Computed values

- Ba2BiSbO6 in R-3, no. 148: DFT-r2SCAN high-frequency dielectric constant ε_∞ (r2SCAN) 4.90
- Mg7O6(OH)2 in P-3m1, no. 164: DFT-r2SCAN high-frequency dielectric constant ε_∞ (r2SCAN) 2.89
- LiBiO2 in C2/c, no. 15: DFT-r2SCAN high-frequency dielectric constant ε_∞ (r2SCAN) 4.78
- Be4Al5B11O28 in P1, no. 1: DFT-r2SCAN high-frequency dielectric constant ε_∞ (r2SCAN) 2.74
- Sr2AlSbO6 in Fm-3m: DFT-r2SCAN high-frequency dielectric constant ε_∞ (r2SCAN) 3.64
- LiCu2VSe4 in P-42m, no. 111: DFT-r2SCAN high-frequency dielectric constant ε_∞ (r2SCAN) 6.19
- K4CdBeO4 in I222: DFT-r2SCAN high-frequency dielectric constant ε_∞ (r2SCAN) 3.10
- vaterite-type YBO3 in C2/c: DFT-r2SCAN high-frequency dielectric constant ε_∞ (r2SCAN) 3.34
- brucite (magnesium hydroxide): DFT-r2SCAN high-frequency dielectric constant ε_∞ (r2SCAN) 2.51 [observed: electronic permittivity 2.5 (brucite, single crystal, along c, square of measured refractive index)]
- copper(I) perrhenate in I-4, no. 82: DFT-r2SCAN high-frequency dielectric constant ε_∞ (r2SCAN) 5.22
- NaBiCl6 in R-3, no. 148: DFT-r2SCAN high-frequency dielectric constant ε_∞ (r2SCAN) 4.43
- BaLa2O2F4 in P-3m1, no. 164: DFT-r2SCAN high-frequency dielectric constant ε_∞ (r2SCAN) 2.99
- NaAlSiO4 in Pnma: DFT-r2SCAN high-frequency dielectric constant ε_∞ (r2SCAN) 2.95
- Sr2AuO2I in R-3m, no. 166: DFT-r2SCAN high-frequency dielectric constant ε_∞ (r2SCAN) 3.91
- Tl2BeCl4 in Pnma: DFT-r2SCAN high-frequency dielectric constant ε_∞ (r2SCAN) 3.57
- CuBe2O2F in P63/mmc, no. 194: DFT-r2SCAN high-frequency dielectric constant ε_∞ (r2SCAN) 4.64